DFT results

When In2TaO5 (P-1) is calculated with DFT (r2SCAN), the formation energy is -2.3 eV per atom.
We ran DFT (r2SCAN) on YMgAuO3 (R-3m) and found that its formation energy is -2.6 eV per atom.
We ran DFT (r2SCAN) on Sr₂LaTaO₆ (P1, #1) and found that its formation energy is -3.4 eV per atom.
When AuSnF3 (P3) is calculated with r2SCAN+rVV10, the formation energy is -2.0 eV per atom.
When Er₆Mn₅O₁₈ (P2₁/c, #14) is calculated with r2SCAN+U, the formation energy is -3.1 eV per atom.
When GeRu₂O₅ (P2₁/c, #14) is calculated with DFT (r2SCAN), the formation energy is -1.3 eV per atom.
When YCuNiS₄ (P-1, #2) is calculated with r2SCAN+rVV10, the formation energy is -1.1 eV per atom.
When AgNbS₂ (P6₃mc, #186) is calculated with r2SCAN+rVV10, the formation energy is -0.9 eV per atom.
When MgVSiO₄ (Pnma, #62) is calculated with DFT (r2SCAN), the formation energy is -2.8 eV per atom.
When Mg₂ZrCr (P4/nmm, #129) is calculated with DFT (r2SCAN), the formation energy is 0.0 eV per atom.
We ran r2SCAN+rVV10 on Ga2RuOS2 (P1) and found that its formation energy is -0.9 eV per atom.
We ran r2SCAN+rVV10 on BaGa2BiAs (P21/m) and found that its formation energy is -0.6 eV per atom.
When Cr₂Si (Pmmn, #59) is calculated with DFT (r2SCAN), the formation energy is -0.1 eV per atom.
When Zr₃CoC₃ (Pmmm, #47) is calculated with DFT (PBEsol), the formation energy is -0.7 eV per atom.
When Ag2AlSn3Ge3 (Imma) is calculated with DFT (r2SCAN), the formation energy is 0.2 eV per atom.
We ran DFT (r2SCAN) on Mg₂AsN₃ (Cmc2₁, #36) and found that its formation energy is -0.7 eV per atom.
When Ba12Lu5Bi9O42 (I4/m) is calculated with r2SCANh, the formation energy is -2.3 eV per atom.
When Mg4Si (R-3m) is calculated with DFT (r2SCAN), the formation energy is 0.0 eV per atom.
We ran hybrid DFT (HSE06) on BeMnAl₂O₆ (I4₁/amd, #141) and found that its formation energy is -2.6 eV per atom.
We ran r2SCAN+rVV10 on FrAcPo₂ (R-3m, #166) and found that its formation energy is -1.5 eV per atom.
We ran r2SCAN+rVV10 on BiScO₂ (P-1, #2) and found that its formation energy is -2.6 eV per atom.
We ran r2SCAN+rVV10 on Cu₄OI₂ (Cm, #8) and found that its formation energy is -0.3 eV per atom.
When Fe3CoRh4 (Im-3m) is calculated with DFT (r2SCAN), the formation energy is -0.2 eV per atom.
When Tl₂Au₄Se₃ (Pmmn, #59) is calculated with DFT (r2SCAN), the formation energy is -0.3 eV per atom.